Ge2Pd6Si [P3, #143], As replacing Ge (9-fold site), 1 in 6; PBE; DOS near EF (about ±0.4 eV): 0.192 states/eV per atom
Al4N5Y(100) [C2/m, #12], 4.3 Å film; LDA (remark: doubtful: it includes the strain energy of another functional's geometry); E_surf: 3.37 J/m²